Simulation summary

formula, system, functional, remark, peak cross-section of the O K-edge absorption (1st of 3 peaks) [Mb], peak cross-section of the O K-edge absorption (2nd of 3 peaks) [Mb], peak cross-section of the O K-edge absorption (3rd of 3 peaks) [Mb]
amorphous InGaZnO4, "O atom (neighbours Ga at 1.82 Å (which has 4 O), Zn at 1.89 Å (3 O), In at 2.17 Å (6 O)), pristine structure from quench run 3, 1 eV line broadening, absolute energy scale set by the measured peak of ZnO", r²SCAN with a full core hole, not checked against measurements; a learned potential made the glass, 1.13, 0.95, 0.44